First-principles data

InGaAlN3 (Cm, no. 8), +1.12% shear, axes [001] and [010] | PBE | avg. NN distance r_NN: 1.958 Å | smallest first-neighbour distance of indium: 2.110 Å | d_max from In to its first coordination shell: 2.175 Å
trigonal Te (P3221, no. 154), (0001)-plane biaxial strain: +1.6%, cell clamped out of plane | r2SCAN+D3(BJ) | avg. NN distance r_NN: 2.843 Å | smallest first-neighbour distance of tellurium: 2.843 Å | d_max from Te to its first coordination shell: 2.843 Å
TaW2CN2 (Amm2, no. 38), at the lattice parameters of VW2CN2 | PBEsol | avg. NN distance r_NN: 2.130 Å | ⟨d_NN⟩ (Ta site, 6-fold coordination): 2.172 Å
MoB2 (P6/mmm), on the lattice of VB2 | r2SCAN | avg. NN distance r_NN: 1.914 Å | ⟨d_NN⟩ (Mo site, 12-fold coordination): 2.292 Å
SnSeTe, sheet | PBE | avg. NN distance r_NN: 2.834 Å | thickness between the outermost atoms: 3.398 Å | cell parameter a: 3.983 Å | ⟨d_NN⟩ (Sn site, 6-fold coordination): 2.861 Å
FeGe2 (Fmmm, no. 69), +4.5% shear, axes [100] and [001] | PBEsol | avg. NN distance r_NN: 2.472 Å | smallest first-neighbour distance of germanium: 2.472 Å | d_max from Ge to its first coordination shell: 3.118 Å
Ru3PtTiSi5 (P4mm, no. 99), at the lattice parameters of Ru3PtNiSi5 | PBE | avg. NN distance r_NN: 2.525 Å | ⟨d_NN⟩ (Ti site, 14-fold coordination): 2.798 Å
LiFe2ZnAs2 (Pmma), +2% biaxial strain in the (001) plane, other dimensions held | PBEsol | avg. NN distance r_NN: 2.422 Å | smallest first-neighbour distance of arsenic: 2.343 Å | d_max from As to its first coordination shell: 2.838 Å
fluorite-type CoSi2 (Fm-3m), +2.25% shear strain between [110] and [001] | PBE | avg. NN distance r_NN: 2.310 Å | smallest first-neighbour distance of silicon: 2.310 Å | d_max from Si to its first coordination shell: 2.330 Å
ZrWB4 (P-6m2, no. 187), +5.4% shear, axes [1-100] and [0001] | PBE | avg. NN distance r_NN: 1.977 Å | smallest first-neighbour distance of boron: 1.769 Å | d_max from B to its first coordination shell: 1.881 Å
WSe2, sheet | r2SCAN | avg. NN distance r_NN: 2.534 Å | thickness between the outermost atoms: 3.322 Å | cell parameter a: 3.315 Å | ⟨d_NN⟩ (Se site, 3-fold coordination): 2.534 Å
MgHg3Zn2S6 (P3m1, no. 156), at the lattice parameters of CdHg3Zn2S6 | PBE | avg. NN distance r_NN: 2.471 Å | ⟨d_NN⟩ (Mg site, 4-fold coordination): 2.487 Å